Computed values

r²SCAN+D3(BJ) run on AgAuBr2Cl2 [P-1], -1.5% (001) biaxial strain finished: lowest optical phonon at the zone centre (negative if imaginary) = 27.14 cm⁻¹
DFT (PBEsol) run on Ba2AgCu [P4/mmm] finished: lowest optical phonon at the zone centre (negative if imaginary) = 44.99 cm⁻¹, resistivity from phonons at 300 K (in the basal plane) = 34.06 μΩ cm, resistivity from phonons at 300 K (along c) = 41.61 μΩ cm, electron-phonon coupling constant λ = 0.707, electrons' mean free path at 300 K = 3.594 nm
optPBE-vdW run on Zn3Al [Cmmm] finished: lowest optical phonon at the zone centre (negative if imaginary) = 69.36 cm⁻¹
DFT (PBEsol) run on NiCuGa [Amm2] finished: lowest optical phonon at the zone centre (negative if imaginary) = 76.09 cm⁻¹
hybrid DFT (HSE06) run on InGa3P2As2 [P3m1] finished: lowest optical phonon at the zone centre (negative if imaginary) = 49.75 cm⁻¹
PET-OMat-S (machine-learned potential) run on W2MoGeC4 [P3m1], fixed W2MoSiC4 cell finished: lowest optical phonon at the zone centre (negative if imaginary) = 58.30 cm⁻¹
HISS run on Sc2GeTe [P63/mmc] finished: lowest optical phonon at the zone centre (negative if imaginary) = 78.55 cm⁻¹
DFT (PBEsol) run on BaZrV2O8 [P-3m1] finished: lowest optical phonon at the zone centre (negative if imaginary) = -31.69 cm⁻¹, mean electronic relative permittivity = 4.035, long-wavelength refractive index (mean over directions) = 2.009
DFT (PBEsol) run on Cd3HgTe4 [R3m] finished: lowest optical phonon at the zone centre (negative if imaginary) = 19.97 cm⁻¹, lattice thermal conductivity across the c axis at 300 K = 2.487 W/(m K)
DFT (PBEsol) run on BaSrAgBi [F-43m], +1.5% (111) biaxial strain finished: lowest optical phonon at the zone centre (negative if imaginary) = 46.79 cm⁻¹
DFT (r2SCAN) run on full-Heusler MnCo2Sn, +3% [110] uniaxial strain finished: lowest optical phonon at the zone centre (negative if imaginary) = 188.9 cm⁻¹
GFN1-xTB (tight binding) run on Al4PAs3 [Amm2] finished: lowest optical phonon at the zone centre (negative if imaginary) = 48.27 cm⁻¹
DFT (r2SCAN) run on AlGa3O4 [C2] finished: lowest optical phonon at the zone centre (negative if imaginary) = 95.45 cm⁻¹, mean electronic relative permittivity = 4.253, long-wavelength refractive index (mean over directions) = 2.062
DFT (PBEsol) run on Ba2ScRuO6 [R-3m], fixed Ba2LaRuO6 cell finished: lowest optical phonon at the zone centre (negative if imaginary) = -142.5 cm⁻¹
DFT (r2SCAN) run on FeMn4 [I4/m] (remark: not the ground state; doubtful) finished: lowest optical phonon at the zone centre (negative if imaginary) = 177.1 cm⁻¹
DFT (PBEsol) run on V3Fe [Pm-3n], -2.25% (001) biaxial strain finished: lowest optical phonon at the zone centre (negative if imaginary) = 178.2 cm⁻¹
DFT (PBEsol) run on Ca2MgNP [P4/mmm] finished: lowest optical phonon at the zone centre (negative if imaginary) = 18.24 cm⁻¹
DFT (r2SCAN) run on Au2HPS4 [P1], +3% biaxial strain in the (001) plane finished: lowest optical phonon at the zone centre (negative if imaginary) = 43.41 cm⁻¹, mean electronic relative permittivity = 4.561, long-wavelength refractive index (mean over directions) = 2.136
DFT (r2SCAN) run on ZrSnO4 [I41md] finished: lowest optical phonon at the zone centre (negative if imaginary) = 74.21 cm⁻¹
DFT (PBEsol) run on Nb2ZnGa5 [Cmmm] finished: lowest optical phonon at the zone centre (negative if imaginary) = 75.88 cm⁻¹
PET-MAD-S 1.6 (machine-learned potential) run on NaScGeBr3Cl3 [P1] finished: lowest optical phonon at the zone centre (negative if imaginary) = 35.16 cm⁻¹
DFT (PBEsol) run on Al5P3As2 [I-4m2] finished: lowest optical phonon at the zone centre (negative if imaginary) = 75.95 cm⁻¹, mean electronic relative permittivity = 8.766, mean lattice thermal conductivity at 300 K = 39.15 W/(m K), lattice thermal conductivity across the c axis at 300 K = 45.87 W/(m K), mean lattice thermal conductivity at 300 K with a single isotope of each element = 39.15 W/(m K), long-wavelength refractive index (mean over directions) = 2.961
DFT (PBEsol) run on Y2PtCu [Amm2] finished: lowest optical phonon at the zone centre (negative if imaginary) = 99.82 cm⁻¹
DFT (LDA) run on Pb3SnS4 [R-3m], P = 8 GPa finished: lowest optical phonon at the zone centre (negative if imaginary) = 53.81 cm⁻¹